{"compound": "triclinic Cu2Au2Cs4TeSe2S", "space_group": "P1", "method": "DFT (LDA)", "remark": "doubtful: it includes the strain energy of another functional's geometry", "mixing enthalpy with respect to Cm Cs2AuCuTeSe and Cm Cs2AuCuSeS [meV atom⁻¹]": 4.048}